Calculated properties

[r2SCAN] Hf₅N₃Sc (C2/m): density = 11.76 g/cm^3, formation energy with respect to competing phases = 75 meV/atom, E_coh per atom = 6.93 eV per atom, DOS at EF = 0.37 per eV per atom
[r2SCAN] SrMgN (Cmcm): density = 3.09 g/cm^3, formation energy with respect to competing phases = 20 meV/atom, E_coh per atom = 3.48 eV per atom, DOS at EF = 0.29 per eV per atom